Computed values

formula	case	theory	remark	initial-state part of the F 1s shift (relative to F bonded to C in gaseous C4F6, a weighted mean over 6 such atoms) [eV]
clean hexagonal La2O3(0001)	F atom (bonded to 3 La of the surface; F-surface La 2.51 to 2.62 Å; one of 2 alike) of reacted hexafluorobutadiene (split into 3 × F (on La) and C4F3 (on La and O)), coverage 0.83 × 10¹⁴ cm⁻²	r2SCAN ΔSCF on r2SCAN+rVV10 geometries	not checked against measurements; other products may be lower	-4.03